Calculated properties

crystal, symmetry, theory, formation energy [eV atom⁻¹]
ScMoSbO6, Pbca, r2SCAN+rVV10, -2.43
KMnMoO₄F, C2/c, r2SCAN, -2.39
K₂Ba₂GaGe₂, Pm, r2SCAN, -0.45
Ca₂SnSiTe₆, I-42m, r2SCAN, -0.72
Cu₃AlO₆, R-3m, r2SCAN, -1.15
Y₂MnNiSi₂, P2₁/m, r2SCAN, -0.74
Hf₃O₄, P-6m2, r2SCAN, -2.94
TaMn2C2, R-3m, r2SCAN, -0.24